{"compound": "copper aluminum ditelluride", "space_group": "I-42d, No. 122", "system": "temperature: 300, grain: 20, mass of: Al, mass: 69.7", "method": "Boltzmann equation in r2SCAN, with Al's mass set to 69.7", "off-diagonal share of the phonon thermal conductivity at room temperature from r2SCAN Boltzmann transport with one atomic species assigned a different mass [%]": 1.07, "relative weight of four-phonon processes in the scattering of heat-conducting phonons at room temperature after changing the mass of one atomic species (r2SCAN Boltzmann transport) [%]": 16.2, "mean free path above which phonons carry half of the heat at room temperature (Boltzmann transport equation, r²SCAN, altered mass for one element) [nm]": 187.2, "κL along a at room temperature (BTE, r2SCAN, one element's mass modified) [W m⁻¹ K⁻¹]": 10.94, "b-axis lattice thermal conductivity at room temperature (BTE, r2SCAN) with the atomic mass of one element changed [W m⁻¹ K⁻¹]": 10.94, "κL along c at room temperature (r2SCAN BTE, mass of one atomic species changed) [W m⁻¹ K⁻¹]": 11.08}
{"compound": "Ga2AlN3", "space_group": "Cmc2_1, No. 36", "system": "temperature: 300, grain: 20", "method": "Boltzmann equation in r2SCAN", "average κL at room temperature (BTE, r2SCAN) [W m⁻¹ K⁻¹]": 119.52, "smallest principal value of the lattice thermal conductivity tensor at room temperature from the Boltzmann transport equation with r²SCAN [W m⁻¹ K⁻¹]": 112.79, "max/min LTC anisotropy at room temperature (DFT-r2SCAN + BTE)": 1.11, "⟨Γ/ω⟩ (phonon BTE, r2SCAN, 300 K) [%]": 0.32, "coherence fraction κC/(κP + κC) at room temperature from r2SCAN BTE calculations [%]": 0.10, "r²SCAN κl,avg at room temperature and grain size d = 20 nm [W m⁻¹ K⁻¹]": 9.99}
{"compound": "Sn3O4", "space_group": "P42/mbc", "method": "r2SCAN, of the electrons alone, at long wavelengths", "double refraction": 0.033, "refractive index": 2.269}
{"compound": "tin sesquiselenide", "space_group": "Pnma, No. 62", "method": "HSE06+D3", "calculated electronic band gap [eV]": 0.5}